Formula & Symmetry & Theory & Result \\
\hline
Zr$_4$Sr$_4$O$_{11}$ & Amm2, No. 38 & HSE06 & reflectance at 589 nm 13.40 %; real refractive index (589 nm) 2.089; extinction coefficient at 589 nm 0.329; real refractive index (193 nm) 2.452; extinction coefficient at 193 nm 0.872 \\
Ta$_5$Mn$_3$ & P4/mmm, No. 123 & r2SCAN & reflectance at 589 nm 59.73 %; real refractive index (589 nm) 4.974; real refractive index (193 nm) 1.710; extinction coefficient at 193 nm 2.889 \\